Simulation summary

Al2CS (space group I-42d), Li_Al center by the study of a defect (r2SCAN, against HSE06's band edges) => defect formation enthalpy at mid-gap E_F under the growth conditions most favourable to the defect 3.72 eV
MgCdGe2As4 (space group I-4), Ag_i center by the study of a defect (r2SCAN+rVV10, against HSE06's band edges) => defect formation enthalpy at mid-gap E_F under the growth conditions most favourable to the defect 1.40 eV, ΔE_f of the interstitial (E_F at mid-gap, μ of the pure element) 1.40 eV